First-principles data

| compound | symmetry | theory | result |
|---|---|---|---|
| Fe₄MnSiB₂ | I4/mcm | r2SCAN | Im ε_inter at ħω = 3 eV 11; Im ε_inter at ħω = 5 eV 8.2 |
| 9M-barium iridate | - | r2SCAN | Im ε_inter at ħω = 0.5 eV 12; Im ε_inter at ħω = 0.75 eV 16; Im ε_inter at ħω = 1 eV 11; Im ε_inter at ħω = 1.25 eV 7.8; Im ε_inter at ħω = 1.5 eV 3.4; Im ε_inter at ħω = 2 eV 0.96 |
| ordered Ba₂Sb₀.₅P₀.₅ | P4/mmm | r2SCAN+rVV10 | Im ε_inter at ħω = 0.5 eV 12; Im ε_inter at ħω = 0.75 eV 2.0; Im ε_inter at ħω = 1 eV 2.3; Im ε_inter at ħω = 1.25 eV 2.1; Im ε_inter at ħω = 1.5 eV 4.0; Im ε_inter at ħω = 2 eV 4.0 |
| Ag₄Pt | C2/m | r2SCAN | Im ε_inter at ħω = 3 eV 7.7; Im ε_inter at ħω = 5 eV 4.5 |
| Zn₄AuPtLa₂ | Amm2 | r2SCAN | Im ε_inter at ħω = 0.5 eV 72; Im ε_inter at ħω = 0.75 eV 47; Im ε_inter at ħω = 1 eV 34; Im ε_inter at ħω = 1.25 eV 26; Im ε_inter at ħω = 1.5 eV 18; Im ε_inter at ħω = 2 eV 19 |
| YMgCo2Ge2 | P-3m1 | r2SCAN | Im ε_inter at ħω = 3 eV 7.2; Im ε_inter at ħω = 5 eV 8.7 |
| AlGaZn₂Sr | I4mm | r2SCAN | Im ε_inter at ħω = 0.5 eV 35; Im ε_inter at ħω = 0.75 eV 21; Im ε_inter at ħω = 1 eV 14; Im ε_inter at ħω = 1.25 eV 15; Im ε_inter at ħω = 1.5 eV 16; Im ε_inter at ħω = 2 eV 18 |
| ZnCuRhLa | R3m | r2SCAN | Im ε_inter at ħω = 3 eV 11; Im ε_inter at ħω = 5 eV 4.8 |
| Ni₄Ca₂SiP₃ | P4mm | r2SCAN | Im ε_inter at ħω = 3 eV 11; Im ε_inter at ħω = 5 eV 6.6 |
| Ta3W4 | I4/mmm | r2SCAN | Im ε_inter at ħω = 3 eV 19; Im ε_inter at ħω = 5 eV 18 |
| InIr₂La₆ | C2/m | r2SCAN | Im ε_inter at ħω = 0.5 eV 68; Im ε_inter at ħω = 0.75 eV 57; Im ε_inter at ħω = 1 eV 48; Im ε_inter at ħω = 1.25 eV 33; Im ε_inter at ħω = 1.5 eV 25; Im ε_inter at ħω = 2 eV 18 |
| GaPtMg₂Ba | P4/mmm | r2SCAN | Im ε_inter at ħω = 3 eV 16; Im ε_inter at ħω = 5 eV 4.0 |